First-principles data

HSE06 run on m-HfO2, Al-Sc pair (AlHf–ScHf) finished: pairing energy (Fermi level in the middle of the gap, positive means attraction) = -0.10 eV, pairing energy (Fermi level at the conduction band minimum, positive means attraction) = -0.10 eV